K<sub>2</sub>SiO<sub>2</sub>(NH<sub>2</sub>)<sub>2</sub> [P2<sub>1</sub>/c, #14] by r²SCAN -> Bader volume averaged over K sites 18.9 Å3, Bader volume averaged over Si sites 3.1 Å3, Bader volume averaged over O sites 18.1 Å3, Bader volume averaged over N sites 17.0 Å3, Bader volume averaged over H sites 3.4 Å3
Ba<sub>6</sub>IrPd<sub>2</sub>Au [R3, #146] by r²SCAN -> Bader volume averaged over Ba sites 36.8 Å3, Bader volume averaged over Ir sites 44.3 Å3, Bader volume averaged over Pd sites 44.2 Å3, Bader volume averaged over Au sites 47.4 Å3
Ni3Si [I4/mmm] by r²SCAN -> Bader volume averaged over Ni sites 10.3 Å3, Bader volume averaged over Si sites 10.8 Å3
SrZnIn<sub>2</sub> [Cmcm, #63] by r²SCAN -> Bader volume averaged over Sr sites 21.1 Å3, Bader volume averaged over Zn sites 22.3 Å3, Bader volume averaged over In sites 31.4 Å3